{"formula": "tetragonal BaCuAlSi2", "sg": "I-4m2", "case": "Zn(Si) defect, sublattice concentration 1/10", "xc": "DFT (r2SCAN)", "a [Å]": 4.364, "lattice constant c [Å]": 10.48, "average nearest-neighbor distance at the 5-coordinate dopant site [Å]": 2.646, "ΔV/V (per-atom volumes) [%]": 0.621}
{"formula": "tetragonal Sc12ZrIn3", "sg": "P4/mmm", "case": "Ga(In) defect (site 2 of 2), sublattice concentration 1/6", "xc": "DFT (r2SCAN)", "ΔE_sub [eV]": 0.15}
{"formula": "Ti5C2N3", "sg": "Immm", "xc": "hybrid DFT (HSE06)", "heat of formation [eV/atom]": -1.55}
{"formula": "hexagonal Ti3PtC2", "sg": "P63/mmc", "case": "V(Ti)^{×} defect (3-fold site), 48-site supercell", "xc": "DFT (r2SCAN)", "mean radial displacement of the defect's first coordination shell (positive outward) [Å]": 0.036, "maximum atomic displacement in the host lattice [Å]": 0.059}
{"formula": "Ca2Pd", "sg": "P-62m", "case": "(10-10) surface, 13.6 Å film", "xc": "r2SCAN+SOC", "E_vac − E_F [eV]": 2.60}
{"formula": "monoclinic CuGe2As3", "sg": "Cm", "xc": "DFT (PBEsol)", "density of electronic states g(E) within roughly 0.4 eV on either side of the Fermi level [states/eV per atom]": 0.141}
{"formula": "monoclinic Cu11Ga3", "sg": "Pm", "case": "V(Ga)^{×} defect (site 2 of 2), 28-site supercell", "xc": "BEEF-vdW", "density of electronic states g(E) within roughly 0.4 eV on either side of the Fermi level [states/eV per atom]": 0.297}
{"formula": "spinel Sn3N4", "sg": "Fd-3m", "xc": "DFT (PBEsol)", "remark": "doubtful", "directionally averaged hole effective mass (harmonic mean) [mₑ]": 0.814}
{"formula": "cubic Lu4C3", "sg": "I-43d", "xc": "DFT (PBEsol)", "incompressibility [GPa]": 104}
{"formula": "Sr4SSe3", "sg": "P2/c", "case": "(010) surface, 8.7 Å film", "xc": "r2SCAN+D3(BJ)-ATM+SOC", "remark": "doubtful: it includes the strain energy of another functional's geometry", "surface energy per unit area [J/m^2]": 0.89}
{"formula": "HfZr4CN4", "sg": "Imm2", "case": "(010) surface, 4.6 Å film", "xc": "DFT (r2SCAN)", "average nearest-neighbor distance ⟨d_NN⟩ [Å]": 2.203, "film thickness (nucleus to nucleus) [Å]": 2.572, "smallest interatomic separation [Å]": 2.067}
{"formula": "rhombohedral MgCd2HgTe4", "sg": "R3m", "case": "(11-20) surface plane, 4.6 Å thick film", "xc": "DFT (PBEsol)", "conduction band minimum below the vacuum level [eV]": 3.43}
{"formula": "rhombohedral CaAg2Ga", "sg": "R-3m", "case": "(10-10) surface plane, 7.8 Å thick film", "xc": "DFT (r2SCAN)", "average nearest-neighbor distance ⟨d_NN⟩ [Å]": 2.805, "film thickness (nucleus to nucleus) [Å]": 6.345, "smallest interatomic separation [Å]": 2.625}
{"formula": "tetragonal SrCaCoMoO6", "sg": "I-4", "xc": "DFT-LDA", "net magnetic moment μ [μ_B/atom]": 0.30}
{"formula": "cubic InN", "sg": "F-43m", "case": "Br(N) defect, sublattice concentration 1/16", "xc": "hybrid DFT (HSE06)", "theoretical energy separation between the highest filled and lowest empty states [eV]": 0.000}
{"formula": "Hf6CuTe2", "sg": "P-62m", "xc": "DFT (PBEsol)", "incompressibility [GPa]": 131}
{"formula": "IrSn", "sg": "P-3m1", "case": "Fe substituting for Sn, 1 in 18", "xc": "r2SCAN+rVV10", "remark": "doubtful", "ΔE_sub [eV]": 1.99}
{"formula": "monoclinic PdGeS3", "sg": "C2/m", "case": "Ga(Ge) defect, sublattice concentration 1/6", "xc": "rVV10", "ΔE_sub [eV]": -0.06}
{"formula": "MnCr2GeS6", "sg": "R3", "case": "Sb substituting for S (site 2 of 2), 1 in 18", "xc": "PBEsol+DMFT", "largest screened d-shell local moment in the paramagnetic phase [μB]": 3.666, "maximum instantaneous local moment of a d shell [μB]": 3.818}
{"formula": "monoclinic Y6ZnSe5", "sg": "C2/m", "case": "(010) surface plane, 12.1 Å thick film", "xc": "vdW-DF2", "remark": "doubtful: it includes the strain energy of another functional's geometry", "surface energy per unit area [J/m^2]": 0.77}
{"formula": "tetragonal MgMn2Pd5", "sg": "I4/mmm", "case": "V(Pd)^{×} defect (next to 2 Mg, 4 Mn and 6 Pd), 32-atom supercell, elemental reference states", "xc": "r2SCAN+rVV10", "remark": "doubtful: it includes the strain energy of another functional's geometry", "E_form [eV]": 1.90}
{"formula": "orthorhombic Ti5C4O", "sg": "Immm", "case": "(010) surface plane, 8.5 Å thick film", "xc": "DFT (r2SCAN)", "E_vac − E_F [eV]": 3.49}
{"formula": "NbMo4", "case": "(010) film, about 9 Å thick ({110} on the underlying cubic axes), with W for the outermost Mo", "xc": "hybrid DFT (HSE06)", "density of electronic states g(E) within roughly 0.2 eV on either side of the Fermi level [states/eV per atom]": 0.563}
{"formula": "1T-NbTe2", "sg": "P-3m1", "case": "Bi(Te) defect, 5.56% Bi doping", "xc": "rVV10", "remark": "doubtful: the cells may differ in a second way, such as a distortion that only some of them made, so their differences needn't come from the stated change", "density of electronic states g(E) within roughly 0.4 eV on either side of the Fermi level [states/eV per atom]": 0.530}